{"formula": "palladium silicide", "sg": "P-62m, hexagonal", "case": "interstitial Na (Na_i)", "xc": "RPBE on r²SCAN geometries", "remark": "not checked against measurements", "heat of solution of Na from bulk sodium [eV]": 1.10}
{"formula": "titanium nitride", "sg": "Fm-3m, cubic", "case": "interstitial C (C_i), lowest-energy site, diamond reference for C", "xc": "PBEsol on rescaled r²SCAN geometries", "remark": "not checked against measurements", "E_sol (no ZPE) [eV]": 5.74}
{"formula": "divanadium nitride", "sg": "P-31m, trigonal", "case": "substitutional Ir impurity at the N site (Ir_N), lowest of the nonequivalent sites, elemental-reference or zero-vacancy-energy bounds for the rich limits, equilibrium with other compounds disregarded", "xc": "optB86b-vdW on r²SCAN geometries", "remark": "not checked against measurements", "Ir impurity formation energy in the V-rich limit, referenced to bulk Ir [eV]": 3.12, "Ir impurity formation energy in the N-rich limit, referenced to bulk Ir [eV]": 6.40}
{"formula": "titanium disilicide", "sg": "Cmcm, orthorhombic", "case": "substitutional Co impurity at the Si site (Co_Si), most favorable crystallographically distinct site", "xc": "RPBE on r²SCAN geometries", "remark": "not checked against measurements", "dissolution energy of Co with elemental bulk Co and Si as reference states [eV]": -0.23}
{"formula": "single interstitial Zr atom in a-W2C", "case": "inserted into the largest voids, then relaxed, average over sites", "xc": "DFT (r2SCAN)", "remark": "not checked against measurements; a learned potential made the glass; an estimate, as the glass settled further at some sites", "insertion energy relative to bulk Zr [eV]": -0.26}
{"formula": "Ni2Al3", "sg": "P-3m1", "case": "Bi atom occupying an Al lattice site, lowest-energy inequivalent site, rich limits bounded by the elemental phases or spontaneous vacancy formation, competing compounds not considered", "xc": "PBEsol on r²SCAN geometries", "remark": "not checked against measurements", "Bi impurity formation energy in the Ni-rich limit, referenced to bulk Bi [eV]": 0.76, "Bi impurity formation energy in the Al-rich limit, referenced to bulk Bi [eV]": 1.80}
{"formula": "Mo", "sg": "Im-3m", "case": "interstitial I, most stable site, I next to 9 Mo, host Mo displaced off the lattice sites, I taken from HI with release of H2", "xc": "DFT (r2SCAN)", "remark": "not checked against measurements; the small cell strains the interstitial, raising its energy", "E_sol (no ZPE) [eV]": 11.09, "solution energy E_sol including zero-point energy [eV]": 11.12}
{"formula": "Ta2AlC", "sg": "P6_3/mmc, hexagonal", "case": "substitutional In impurity at the Al site (In_Al)", "xc": "RPBE on r²SCAN geometries", "remark": "not checked against measurements", "dissolution energy of In with elemental bulk In and Al as reference states [eV]": 0.85}
{"formula": "WN", "sg": "Pm-3m", "case": "Nb on W's site", "xc": "PBEsol on r²SCAN geometries", "remark": "not checked against measurements", "dissolution energy of Nb with elemental bulk Nb and W as reference states [eV]": -0.79}
{"formula": "Ta5N6", "sg": "P6_3/mcm, hexagonal", "case": "substitutional Sc impurity at the Ta site (Sc_Ta), most favorable crystallographically distinct site", "xc": "optB86b-vdW on r²SCAN geometries", "remark": "not checked against measurements", "dissolution energy of Sc with elemental bulk Sc and Ta as reference states [eV]": -2.67}
{"formula": "molybdenum monocarbide", "sg": "P-6m2, hexagonal", "case": "interstitial Be (Be_i)", "xc": "PBEsol on r²SCAN geometries", "remark": "not checked against measurements", "heat of solution of Be from bulk beryllium [eV]": 0.40}
{"formula": "trinickel silicide", "sg": "Pm-3m, cubic", "case": "substitutional W impurity at the Ni site (W_Ni), rich limits from the elemental reference phases or the onset of spontaneous vacancy formation, neglecting secondary compound phases", "xc": "PBEsol on r²SCAN geometries", "remark": "not checked against measurements", "W impurity formation energy in the Ni-rich limit, referenced to bulk W [eV]": 1.87, "W impurity formation energy in the Si-rich limit, referenced to bulk W [eV]": 1.17}
{"formula": "NiSi", "sg": "Pnma", "case": "Ca on Ni's site", "xc": "DFT (r2SCAN)", "remark": "not checked against measurements", "dissolution energy of Ca with elemental bulk Ca and Ni as reference states [eV]": 4.30}
{"formula": "an extra Cs atom in porous organosilicate glass (SiCOH) with two methyl groups to three Si", "case": "charge +1, Fermi level at mid-gap, mean over cells' lowest sites", "xc": "DD-PBE0 on r²SCAN geometries", "remark": "not checked against measurements; the glass is a bond-switching model", "incorporation energy relative to an isolated Cs atom [eV]": -3.44}
{"formula": "an extra Co atom in amorphous Sc2O3", "case": "charge +1, Fermi level at mid-gap, mean over cells' lowest sites", "xc": "DFT (r2SCAN)", "remark": "not checked against measurements; a learned potential made the glass", "insertion energy relative to bulk Co [eV]": 1.04, "incorporation energy relative to an isolated Co atom [eV]": -3.59}
{"formula": "single interstitial W atom in a-GeS2", "case": "defect charge 0, energetically preferred site of each cell, arithmetic mean over cells", "xc": "HSE06 on r²SCAN geometries", "remark": "not checked against measurements; a learned potential made the glass; the guest binds to a flaw of the glass in some cells", "incorporation energy relative to an isolated W atom [eV]": -8.48}
{"formula": "tantalum disilicide", "sg": "P6_222, hexagonal", "case": "interstitial In (In_i)", "xc": "PBEsol on r²SCAN geometries", "remark": "not checked against measurements; it pushes an atom of Si off its site", "heat of solution of In from bulk indium [eV]": 5.77}
{"formula": "ZrSi2", "sg": "Cmcm", "case": "interstitial Rh", "xc": "DFT (r2SCAN)", "remark": "not checked against measurements", "heat of solution of Rh from bulk rhodium [eV]": -1.42}
{"formula": "TiTaN2", "sg": "I4_1/amd, tetragonal", "case": "interstitial Be (Be_i), ordered alloy", "xc": "RPBE on r²SCAN geometries", "remark": "not checked against measurements", "heat of solution of Be from bulk beryllium [eV]": 3.66}
{"formula": "diniobium nitride", "sg": "P-31m, trigonal", "case": "substitutional Ge impurity at the N site (Ge_N), most favorable crystallographically distinct site", "xc": "DFT (r2SCAN)", "remark": "not checked against measurements", "Ge impurity formation energy, referenced to bulk Ge and N2 [eV]": 5.43}
{"formula": "nickel disilicide", "sg": "Fm-3m, cubic", "case": "substitutional Nb impurity at the Ni site (Nb_Ni), rich limits from the elemental reference phases or the onset of spontaneous vacancy formation, neglecting secondary compound phases", "xc": "PBEsol on r²SCAN geometries", "remark": "not checked against measurements", "Nb impurity formation energy in the Ni-rich limit, referenced to bulk Nb [eV]": 2.85, "Nb impurity formation energy in the Si-rich limit, referenced to bulk Nb [eV]": 1.50}
{"formula": "one Y interstitial in FSG (SiOF) with 7% F", "case": "q = +3, E_F = E_g/2 above the VBM, average of the lowest-energy sites of all cells", "xc": "PBEsol on r²SCAN geometries", "remark": "not checked against measurements; the glass is a bond-switching model", "insertion energy relative to bulk Y [eV]": 1.09, "incorporation energy relative to an isolated Y atom [eV]": -3.53}
{"formula": "an extra Re atom in amorphous Ru50Ti50", "case": "relaxed from the largest voids, mean over sites", "xc": "PBEsol on r²SCAN geometries", "remark": "not checked against measurements; a learned potential made the glass", "insertion energy relative to bulk Re [eV]": 0.84}
{"formula": "an extra Y atom in amorphous MoN", "case": "relaxed from the largest voids, mean over sites", "xc": "DFT (r2SCAN)", "remark": "not checked against measurements; a learned potential made the glass; the glass settled further at some sites", "insertion energy relative to bulk Y [eV]": -2.60}